DFT results

Formula & Symmetry & System & Functional & Result \\
\hline
NaCl-type InTe & - & substitutional antimony on the indium site, 12.5% Sb substitution & r2SCAN & lattice constant a 6.260 Å; mean distance from the doped site to its 6 nearest neighbours 3.115 Å \\
Si7C & Pm & As substituting for Si (site 2 of 7), 1 in 28 & r2SCAN & lattice constant a 6.033 Å; lattice constant b 3.666 Å; lattice constant c 6.310 Å; mean distance from the doped site to its nearest neighbour 2.050 Å; change in volume per atom 0.632 % \\
La2Pd4GaAl3 & C222, #21 & - & r2SCAN & lattice constant a 6.083 Å; lattice constant b 6.475 Å; lattice constant c 9.997 Å \\
Hf2Nb2CN2 & Imm2, #44 & - & r2SCAN & lattice constant a 4.480 Å; lattice constant b 4.484 Å; lattice constant c 8.957 Å \\